Formula & Case & Method & Remark & Result \\
\hline
amorphous MgAl2O4 & one N2 molecule, at one cell's bottleneck, centred 1.59 Å from the nearest atom of the undisturbed glass, closest contact N to Mg 2.17 Å & rev-vdW-DF2 on r2SCAN+rVV10 geometries & not checked against measurements; a learned potential made the glass; bonds of the glass change; what the saddle joins is unconfirmed; a lower path may be missing; the top is approximate, as no saddle converged & barrier to permeation (highest point of the easiest path through the glass, relative to the free gas) 3.94 eV; barrier to diffusion (highest point of the easiest path through the glass, relative to the lowest site) 3.36 eV \\
amorphous Na2Si2O5 & one Ar atom, at one cell's bottleneck, in a ring of 2 Na, 4 Si and 6 O atoms, centred 2.13 Å from the nearest atom of the undisturbed glass, closest contact Ar to Na 2.53 Å & r2SCAN on r2SCAN+rVV10 geometries & not checked against measurements; a learned potential made the glass; bonds of the glass change & barrier to permeation (highest point of the easiest path through the glass, relative to the free gas) 1.90 eV; barrier to diffusion (highest point of the easiest path through the glass, relative to the lowest site) 1.39 eV \\
amorphous Y2Si2O7 & one Ne atom & r2SCAN+rVV10 & not checked against measurements; a learned potential made the glass & barrier to permeation (highest point of the easiest path through the glass, relative to the free gas, median over 5 cells) 1.93 eV; barrier to permeation with zero-point energy (highest point of the easiest path through the glass, relative to the free gas, median over 5 cells) 1.97 eV; barrier to diffusion (highest point of the easiest path through the glass, relative to the lowest site, median over 5 cells) 1.96 eV; barrier to diffusion with zero-point energy (highest point of the easiest path through the glass, relative to the lowest site, median over 5 cells) 1.98 eV \\
La2Si2O7 glass & one He atom, at one cell's bottleneck, in a ring of 3 La, 1 Si and 4 O atoms, centred 1.87 Å from the nearest atom of the undisturbed glass, closest contact He to O 2.09 Å & rev-vdW-DF2 on r2SCAN+rVV10 geometries & not checked against measurements; a learned potential made the glass & barrier to permeation (highest point of the easiest path through the glass, relative to the free gas) 1.20 eV; barrier to diffusion (highest point of the easiest path through the glass, relative to the lowest site) 1.19 eV \\